We ran DFT (r2SCAN) on the 155Gd Mössbauer spectrum of GdRbP$_{4}$O$_{12}$ (P2$_{1}$/c) and found that its isomer shift against a source in SmPd3 (Gd) is 0.61 mm/s, its quadrupole coupling (Gd) is 4.59 mm/s, its field gradient Vzz (Gd) is 10.4 ×10²¹ V/m² and its field gradient's asymmetry (Gd) is 0.89.